First-principles data

Within optB88-vdW//r²SCAN+rVV10, the reaction Mo(CO)6 → Mo(CO)5* + CO at a full inhibitor layer of benzotriazole (bound by benzotriazole + OH* → C6H4N3* + H2O; 2.1 per nm²), less one molecule per cell, on amorphous SiO2 with 4.1 OH per nm² (1.45 nm² cell) (remark: not checked against measurements; one patch of a glass that a learned potential made; the reference layer relaxed to a lower form; the slab has a lower form) is found to have a saddle-point energy relative to the isolated reactants of 0.52 eV, an activation barrier relative to the adsorbed state of 1.29 eV, a change in transition-state energy on inhibition, inhibited minus uninhibited, most favourable site on each surface of 0.38 eV, a ΔE<sub>rxn</sub> (separated reactants → adsorbed products) of -0.11 eV and a reaction energy from the separated reactants to the separated products of 0.26 eV.
Within optB88-vdW//r²SCAN+rVV10, the reaction [C6H13S]* + Ru(EtCp)2 → EtCp* + [C6H13S]Ru(EtCp) (Ru(EtCp)2 = bis(ethylcyclopentadienyl)ruthenium) at a full inhibitor layer of hexanethiol (bound by HexSH → C6H13S* + ½ H2; 5.7 per nm²) on Ru (0001), bare (A = 1.57 nm² per cell) (remark: not checked against measurements; an inhibitor lifts off the surface, over an unknown barrier; from a constrained structure, not a true saddle) is found to have a saddle-point energy relative to the isolated reactants of 6.66 eV and an activation barrier relative to the adsorbed state of 7.24 eV.
The reaction Mo(CO)6 → MoC6O6(NH2)* (in which the surface's Si-N bond parts, with what it took from the surface in brackets) at a full inhibitor layer of pivalic acid (bound by tBuCOOH + NH2* → C5H9O2* + NH3; 3.4 per nm²) on amorphous Si3N4 with 4.3 NH2 and 4.3 NH per nm² (1.16 nm² cell) was studied in HSE06-D3(BJ)//r²SCAN+rVV10 (remark: not checked against measurements; from a constrained structure, not a true saddle; its edge-sharing tetrahedra may be unusually reactive; one patch of a glass that a learned potential made; the slab has a lower form), where its saddle-point energy relative to the isolated reactants equals 4.82 eV, its activation barrier relative to the adsorbed state equals 5.22 eV and its change in transition-state energy on inhibition, inhibited minus uninhibited, most favourable site on each surface equals 3.95 eV.
The reaction [C2H5O]* + Mo(NtBu)2(NMe2)2 → NMe2* + [C2H5O]Mo(NtBu)2(NMe2) (Mo(NtBu)2(NMe2)2 = bis(tert-butylimido)bis(dimethylamido)molybdenum) at a full inhibitor layer of ethanol (bound by EtOH + OH* → C2H5O* + H2O; 5.4 per nm²) on a-Al<sub>2</sub>O<sub>3</sub> slab with 7.2 surface OH per nm² (A = 1.11 nm² per cell) was studied in HSE06-D3(BJ)//r²SCAN+rVV10 (remark: not checked against measurements; from a constrained structure, not a true saddle; one patch of a glass that a learned potential made; the constraint may raise the top; the products lie above the transition state; the slab has a lower form), where its saddle-point energy relative to the isolated reactants equals 1.17 eV.
Within optB88-vdW//r²SCAN+rVV10, the reaction HfCp(NMe2)3 → C11H22HfN3* + H* (by C-H scission; HfCp(NMe2)3 = (cyclopentadienyl)tris(dimethylamido)hafnium) at a full inhibitor layer of trimethylamine (bound by NMe3 → C3H8N* + ½ H2; 3.4 per nm²), less one molecule per cell, on bare W(110) (1.48 nm² cell) (remark: not checked against measurements) is found to have a saddle-point energy relative to the isolated reactants of -0.14 eV, an activation barrier relative to the adsorbed state of 1.08 eV, a change in transition-state energy on inhibition, inhibited minus uninhibited, most favourable site on each surface of 2.38 eV and a ΔE<sub>rxn</sub> (separated reactants → adsorbed products) of -0.80 eV.
The reaction Si-O + HF → Si-F + H-O of one molecule with one Si-O bond in organosilica glass (SiCOH) with Si:CH3 = 3:1 (model composition Si<sub>30</sub>C<sub>10</sub>O<sub>55</sub>H<sub>30</sub>) (single typical site: bond length 1.62 Å, Si under attack with 4 O neighbors, departing O with 2 Si neighbors and a bond angle of 132°) was studied in rev-vdW-DF2 on r²SCAN+rVV10 geometries (remark: barely checked against measurements; the glass is a bond-switching model; probably about 0.2 eV too low, to judge by coupled cluster on molecules; the highest of 2 saddles), where its barrier height ΔE‡ relative to the infinitely separated molecule and glass equals 1.03 eV and its activation energy relative to the molecule's lowest-energy state next to the bond equals 1.44 eV.
The reaction Hf(NMe2)4 → C8H23HfN4* + H* (by C-H scission; Hf(NMe2)4 = tetrakis(dimethylamido)hafnium) at a full inhibitor layer of acetylacetone (enol) (bound by Hacac → C5H7O2* + ½ H2; 2.7 per nm²), less one molecule per cell, on Co (0001), bare (A = 1.47 nm² per cell) was studied in rev-vdW-DF2//r²SCAN+rVV10 (remark: not checked against measurements), where its saddle-point energy relative to the isolated reactants equals -0.23 eV, its activation barrier relative to the adsorbed state equals 0.15 eV and its ΔE<sub>rxn</sub> (separated reactants → adsorbed products) equals -0.80 eV.
The reaction Hf(NMe2)4 → Hf(NMe2)3* + NMe2* (Hf(NMe2)4 = tetrakis(dimethylamido)hafnium) at a full inhibitor layer of acetic acid (bound by AcOH → C2H3O* + O* + ½ H2; 3.9 per nm²) on Mo (110), bare (A = 1.54 nm² per cell) was studied in optB88-vdW//r²SCAN+rVV10 (remark: not checked against measurements; an unconfirmed saddle), where its saddle-point energy relative to the isolated reactants equals -0.30 eV, its activation barrier relative to the adsorbed state equals 0.78 eV and its change in transition-state energy on inhibition, inhibited minus uninhibited, most favourable site on each surface equals 2.46 eV.
The reaction Si-O + H2O → Si-OH + H-O of one molecule with one Si-O bond in a-Si<sub>2</sub>N<sub>2</sub>O (for one reaction site picked to give a low-energy product, where O joining 2 Si at 89° is displaced from Si bonded to 2 O and 2 N, breaking a 1.67 Å bond) was studied in rev-vdW-DF2 on r²SCAN+rVV10 geometries (remark: barely checked against measurements; a learned potential made the glass; probably about 0.2 eV too low, to judge by coupled cluster on molecules; the highest of 2 saddles), where its barrier height ΔE‡ relative to the infinitely separated molecule and glass equals 1.35 eV and its activation energy relative to the molecule's lowest-energy state next to the bond equals 1.23 eV.
Within HSE06-D3(BJ)//r²SCAN+rVV10, the reaction MoCl5 → MoCl4* + Cl* at a full inhibitor layer of acetic acid (bound by AcOH + OH* → C2H3O2* + H2O; 5.7 per nm²) on wurtzite CoO(0001) with 5.7 bridging OH per nm² (a model of native cobalt oxide) (A = 1.40 nm² per cell) (remark: not checked against measurements; a higher saddle may lie on the way; from a constrained structure, not a true saddle; its electronic state is in doubt; the constraint may raise the top) is found to have a saddle-point energy relative to the isolated reactants of 2.37 eV and a change in transition-state energy on inhibition, inhibited minus uninhibited, most favourable site on each surface of 6.59 eV.
Within ωB97M-V//r²SCAN+rVV10, the reaction O-H* + HfCp2Me2 → O-Hf(C5H5)2Me* + CH4 (HfCp2Me2 = bis(cyclopentadienyl)dimethylhafnium) at a full inhibitor layer of (dimethylamino)trimethylsilane (bound by SiMe3(NMe2) + H* → SiC3H9* + C2H7N; 2.5 per nm²), less one molecule per cell, on a-HfO<sub>2</sub> slab with 6.7 surface OH per nm² (A = 1.19 nm² per cell) (remark: not checked against measurements; one patch of a glass that a learned potential made) is found to have a saddle-point energy relative to the isolated reactants of 0.21 eV, an activation barrier relative to the adsorbed state of 1.46 eV, a change in transition-state energy on inhibition, inhibited minus uninhibited, most favourable site on each surface of 0.54 eV, a ΔE<sub>rxn</sub> (separated reactants → adsorbed products) of -1.97 eV and a reaction energy from the separated reactants to the separated products of -2.18 eV.
Within optB88-vdW//r²SCAN+rVV10, the reaction O-[C3H9Si]* + Hf(NMe2)4 → O-Hf(NMe2)3* + [C3H9Si]NMe2 (Hf(NMe2)4 = tetrakis(dimethylamido)hafnium) at a full inhibitor layer of (dimethylamino)trimethylsilane (bound by SiMe3(NMe2) + H* → SiC3H9* + C2H7N; 3.0 per nm²) on hydroxylated m-ZrO<sub>2</sub>(-111) with 4.5 × 10¹⁴ bridging OH/cm² (A = 1.33 nm² per cell) (remark: not checked against measurements; from a constrained structure, not a true saddle) is found to have a saddle-point energy relative to the isolated reactants of 3.43 eV and an activation barrier relative to the adsorbed state of 4.35 eV.